Computed values

| compound | symmetry | case | theory | remark | highest zone-center phonon frequency [cm⁻¹] |
|---|---|---|---|---|---|
| HfSn4S6Se4 | P3m1 | -0.75% biaxial strain in the (0001) plane | rVV10 | without LO-TO splitting | 326 |
| BaLaPd2As2 | P-3m1 | - | PET-OMat-S (machine-learned potential) | without LO-TO splitting | 191 |
| intermetallic ZrAuHg4 | P6/mmm | - | PBEsol | without LO-TO splitting | 137 |
| TiWSi | P4/nmm | - | HISS | without LO-TO splitting | 421 |
| Sc2Se3 (scandium selenide) | R-3c | - | PBEsol | without LO-TO splitting | 294 |
| Sr2FeO2F2 | I4/mmm | - | PET-OMat-S (machine-learned potential) | without LO-TO splitting | 481 |
| CaMg2CdO4 (calcium magnesium cadmium oxide) | Cmmm | +3% biaxial strain in the (001) plane | r2SCAN | without LO-TO splitting | 558 |
| Ta3Co2Cu | P-3m1 | - | PBEsol | without LO-TO splitting | 240 |
| Sn3GeS2Se6 | P3m1 | -2.4% uniaxial strain along [1-100] | SevenNet-0+D3(BJ) (machine-learned potential) | without LO-TO splitting | 281 |
| Be2SnGeAs4 | I-4 | +2% biaxial strain in the (001) plane | PET-OMat-S (machine-learned potential) | without LO-TO splitting | 519 |
| intermetallic Ir2Ag3 | R-3m | - | HSE06 | without LO-TO splitting | 181 |
| InGa3Sb2As2 | Amm2 | - | r2SCAN | without LO-TO splitting | 233 |